HSE gives a Cu atom occupying a Zr lattice site in ferroelectric orthorhombic ZrO2 (remark: less sure for a partly filled d or f shell; the host's gap may be too narrow; this method missed its lab check) a (3+/+) transition level above the valence band of 1.00 eV, a (3+/+) transition level below the conduction band of 4.52 eV, a (+/-) transition level above the valence band of 1.31 eV, a (+/-) transition level below the conduction band of 4.22 eV, a (-/2-) double acceptor level above the valence band of 1.38 eV and a (-/2-) double acceptor level below the conduction band of 4.15 eV.
DD-RSH-CAM + a hydrogenic model with r2SCAN's band mass predicts that an Al atom occupying a Cd lattice site in zinc-blende CdS (remark: this method missed its lab check) has a (+/0) donor level above the valence band of 2.65 eV and a (+/0) donor level below the conduction band of 0.03 eV. Measurements on CdS (P63mc) find a defect level below the conduction band of 0.03 eV (for Al, donor, Cd site) and a defect level below the conduction band of 33 meV (for Al, donor, cation site).
r²SCAN gives the Ga self-interstitial in GaN (total magnetic moment 1 μB for q = +2 and 0 μB for q = +1) (remark: this method missed its lab check) a (2+/+) double donor level above the valence band of 1.52 eV and a (2+/+) double donor level below the conduction band of 0.85 eV.
DD-r2SCAN gives a vacancy of Al in wurtzite AlN [P63mc] (net spin 2 μB at charge +1 and 3 μB at charge 0) (remark: may be a broken-symmetry spin state) a (+/0) donor level above the valence band of 1.66 eV and a (+/0) donor level below the conduction band of 4.99 eV.
r2SCAN+rVV10 gives 2% biaxially compressed free-standing ML 2H-WSe2 containing one Se_W defect (remark: such values missed their lab check) a (+/0) donor level above the valence band of 0.06 eV, a (+/0) donor level below the conduction band of 1.70 eV, a vacuum-aligned ε(+1/0) of -5.20 eV, a (0/-) acceptor level above the valence band of 1.10 eV, a (0/-) acceptor level below the conduction band of 0.67 eV and a vacuum-aligned ε(0/-1) of -4.17 eV.
DD-r2SCAN gives a defect pair of a W atom occupying an In lattice site and a missing In atom in ZnGaInO4 [P2/m, no. 10] (chemically ordered cations, lowest-energy relaxed structure in each charge state) (remark: not checked against measurements) a (0/-) acceptor level above the valence band of 3.32 eV, a shift per unit pressure of the (0/-1) defect level measured from the valence band edge, E_T − E_V of -15 meV/GPa and a ∂(E_CBM − ε(0/-1))/∂P of 38 meV/GPa.
HSE gives a vacancy of O in rhombohedral LaAlO3 [R-3c] (in its lowest form at each charge) (remark: not checked against measurements) a (+/0) donor level above the valence band of 3.91 eV.
HISS predicts that a Te atom occupying an O lattice site in m-HfO2 (4-coordinate O site, mean O–Hf bond length 2.20 Å, spin-only moments 1 μB (charge +3) and 0 μB (charge +2), charge +2 in a higher-lying local minimum) (remark: it has rearranged away from the named sites; one charge is never the lowest (negative U); this method missed its lab check) has a (3+/2+) triple donor level above the valence band of 2.90 eV and a (3+/2+) triple donor level below the conduction band of 3.68 eV.
HSE gives Cr in an interstitial position in Al2MgO4 spinel (remark: a lower state may be missing; less sure for a partly filled d or f shell; the host's gap may be too narrow; this method missed its lab check) a (3+/2+) triple donor level above the valence band of 3.71 eV, a (3+/2+) triple donor level below the conduction band of 3.47 eV, a (2+/+) double donor level above the valence band of 5.11 eV, a (2+/+) double donor level below the conduction band of 2.07 eV, a (+/0) donor level above the valence band of 6.56 eV and a (+/0) donor level below the conduction band of 0.62 eV.
HSE predicts that F on Ge's site in zinc-blende GeSi [F-43m] has a (+/0) donor level above the valence band of 0.18 eV, a (+/0) donor level below the conduction band of 0.91 eV, a (0/-) acceptor level above the valence band of 0.54 eV and a (0/-) acceptor level below the conduction band of 0.55 eV.
HSE gives a Ti atom occupying an Al lattice site in AlSb (remark: spin-orbit coupling matters here, and is left out; less sure for a partly filled d or f shell; this method missed its lab check) a (0/-) acceptor level above the valence band of 0.94 eV and a (0/-) acceptor level below the conduction band of 0.81 eV.
G0W0@r2SCAN + r2SCAN relaxation energies predicts that Na on Ta's site in ferroelectric LiTaO3 [R3c] (remark: the host's gap is unsure; the carriers probably lie mostly on the host's atoms; not converged with the cell's size; not checked against measurements) has a (4+/3+) transition level above the valence band of 1.70 eV and a (-/2-) double acceptor level above the valence band of 1.31 eV.
HSE gives a Sc atom occupying a C lattice site in beta-SiC (remark: less sure for a partly filled d or f shell; a charge may not be stable; not checked against measurements) a (4+/3+) transition level above the valence band of 0.11 eV and a (4+/3+) transition level below the conduction band of 2.12 eV.
DD-r2SCAN predicts that an Au atom occupying an Al lattice site in α-Al2O3 (ground-state structure at each charge state q) (remark: not checked against measurements) has a (0/-) acceptor level above the valence band of 4.77 eV, a shift per unit pressure of the (0/-1) defect level measured from the valence band edge, E_T − E_V of 17 meV/GPa and a ∂(E_CBM − ε(0/-1))/∂P of 33 meV/GPa.
G0W0@r2SCAN + r2SCAN relaxation energies gives a Pd atom occupying a Ti lattice site in rutile (TiO2) (remark: less sure for a partly filled d or f shell; a lower state may be missing; a charge may not be stable; the host's gap is unsure; a doubtful quasiparticle; not converged with the cell's size; not checked against measurements) a (3-/4-) transition level above the valence band of 3.01 eV.
DD-RSH-CAM predicts that Zn on Si's site in Si2ON2 [Cmc21] (remark: the host's gap may be too wide) has a (2+/+) double donor level above the valence band of 0.75 eV, a (2+/+) double donor level below the conduction band of 7.36 eV, a (+/0) donor level above the valence band of 1.54 eV, a (+/0) donor level below the conduction band of 6.57 eV, a (0/-) acceptor level above the valence band of 2.34 eV and a (0/-) acceptor level below the conduction band of 5.77 eV.
HSE predicts that a defect pair of a C atom occupying a Si lattice site and H in an interstitial position in β-Si3N4 (ground-state structure at each charge state q) (remark: not checked against measurements) has a (-/3-) transition level above the valence band of 4.56 eV, a shift per unit pressure of the (-1/-3) defect level measured from the valence band edge, E_T − E_V of 26 meV/GPa and a ∂(E_CBM − ε(-1/-3))/∂P of -12 meV/GPa.
DD-RSH-CAM gives an Ag atom occupying a Sc lattice site in ordered Sc0.125Al0.875N [Cm, no. 8] (ordered alloy) (remark: less sure for a partly filled d or f shell) a (+/0) donor level above the valence band of 1.90 eV, a (+/0) donor level below the conduction band of 4.11 eV, a (0/-) acceptor level above the valence band of 2.48 eV, a (0/-) acceptor level below the conduction band of 3.53 eV, a (-/2-) double acceptor level above the valence band of 3.09 eV and a (-/2-) double acceptor level below the conduction band of 2.93 eV.
G0W0@r2SCAN + r2SCAN relaxation energies gives As in an interstitial position in alpha-Ga2O3 (remark: a lower state may be missing; the guest may have taken a host atom's site; an unsure finite-size correction; the host's gap may be too narrow; not converged with the cell's size; not checked against measurements) a (5+/3+) transition level above the valence band of 2.37 eV.
HSE gives CH3 substituting for N in freestanding monolayer h-BN (remark: the carrier is lower when delocalised; one charge is never the lowest in HSE06 (negative U); such values missed their lab check) a (2+/+) double donor level above the valence band of -0.67 eV, a vacuum-aligned ε(+2/+1) of -7.23 eV, a (-/2-) double acceptor level above the valence band of 5.17 eV and a vacuum-aligned ε(-1/-2) of -1.40 eV.
HSE gives substitutional Ga in C [Fd-3m, no. 227] (ground-state structure at each charge state q) a (+/0) donor level above the valence band of 0.07 eV, a shift per unit pressure of the (+1/0) defect level measured from the valence band edge, E_T − E_V of 0 meV/GPa and a ∂(E_CBM − ε(+1/0))/∂P of 5 meV/GPa.
HSE gives a Pb atom occupying a Si lattice site in quartz (SiO2) [P3221, no. 154] (remark: spin-orbit coupling matters here, and is left out; a charge may not be stable; the host's gap may be too narrow) a (0/-) acceptor level above the valence band of 4.73 eV, a (0/-) acceptor level below the conduction band of 3.09 eV, a (-/2-) double acceptor level above the valence band of 4.85 eV and a (-/2-) double acceptor level below the conduction band of 2.98 eV.
r²SCAN predicts that N on O's site in amorphous In-Ga-Zn oxide (In:Ga:Zn = 5:1:6) (at an O site originally bonded to Zn at 1.90 Å, Zn at 1.93 Å, In at 2.09 Å) (remark: a learned potential made the glass; not checked against measurements, and a related check on crystals missed; one site in one model) has a (+/-) transition level above the valence band of 0.62 eV.
r2SCAN+rVV10+SOC gives Zr on N's site in free-standing monolayer ZrNCl (β) (remark: depends on the cell's size; the same atoms are lower as another defect; such values missed their lab check) a (0/-) acceptor level above the valence band of 2.96 eV, a (0/-) acceptor level below the conduction band of -0.77 eV and a vacuum-aligned ε(0/-1) of -3.98 eV.
r2SCAN+rVV10 on r2SCAN geometries gives interstitial Be in amorphous Al2O3 (average of the lowest-energy sites of the cells) (remark: not checked against measurements; a learned potential made the glass; a charge between them is left out, as it didn't stay on the guest) a (2+/0) transition level above the valence band of 3.53 eV.
DD-r2SCAN predicts that a Cu atom occupying an In lattice site in InP (ground-state structure at each charge state q) has a (-/2-) double acceptor level above the valence band of 0.74 eV, a shift per unit pressure of the (-1/-2) defect level measured from the valence band edge, E_T − E_V of 4 meV/GPa and a ∂(E_CBM − ε(-1/-2))/∂P of 84 meV/GPa.
r2SCAN+rVV10 predicts that a vacancy of Mo beside a vacancy of Te in free-standing monolayer 2H-MoTe2 (remark: such values missed their lab check) has a (+/0) donor level above the valence band of 0.04 eV, a (+/0) donor level below the conduction band of 1.13 eV, a vacuum-aligned ε(+1/0) of -5.04 eV, a (0/-) acceptor level above the valence band of 0.62 eV, a (0/-) acceptor level below the conduction band of 0.56 eV and a vacuum-aligned ε(0/-1) of -4.46 eV.
HSE gives a Ni atom occupying a Cu lattice site in cuprite (Cu2O) (remark: spin-orbit coupling matters here, and is left out; less sure for a partly filled d or f shell; this method missed its lab check) a (+/0) donor level above the valence band of 0.30 eV and a (+/0) donor level below the conduction band of 1.73 eV.
HSE predicts that 1T-HfS2 (monolayer, free-standing), defect: V_Hf (remark: one charge is never the lowest in HSE06 (negative U); such values missed their lab check) has a (+/0) donor level above the valence band of 0.01 eV, a (+/0) donor level below the conduction band of 2.18 eV, a vacuum-aligned ε(+1/0) of -7.05 eV, a (0/-) acceptor level above the valence band of 1.93 eV, a (0/-) acceptor level below the conduction band of 0.26 eV and a vacuum-aligned ε(0/-1) of -5.13 eV.
DD-RSH-CAM predicts that Ba on In's site in bixbyite In2O3 [Ia-3] (on the 8a site with 6 O neighbours at a mean 2.18 Å) (remark: a lower state may be missing; a charge may not be stable; the host's gap may be too wide; this method missed its lab check) has a (+/0) donor level above the valence band of 1.63 eV, a (+/0) donor level below the conduction band of 2.05 eV, a (0/-) acceptor level above the valence band of 1.75 eV and a (0/-) acceptor level below the conduction band of 1.92 eV.
r2SCAN with HSE06 band edges predicts that a Ru atom occupying a W lattice site in WO3 [P21/c, no. 14] (remark: less sure for a partly filled d or f shell; the host's gap is unsure) has a (0/-) acceptor level above the valence band of 1.56 eV, a (0/-) acceptor level below the conduction band of 1.54 eV, a (-/2-) double acceptor level above the valence band of 2.16 eV and a (-/2-) double acceptor level below the conduction band of 0.95 eV.
r²SCAN gives interstitial Ga in amorphous Si2N2O (average of the lowest-energy sites of the cells) (remark: not checked against measurements; a learned potential made the glass; the guest binds to a flaw of the glass in some cells; inside a band) a (3+/+) transition level above the valence band of -0.07 eV.